compound	space group	case	functional	remark	ΔH_f [eV/atom]
CVMo	No. 156	periodic 1/1 multilayer	HSE	doubtful: it includes the strain energy of another functional's geometry	-0.40
HgCdS2	Cm	-	AM05	doubtful: it includes the strain energy of another functional's geometry	-0.41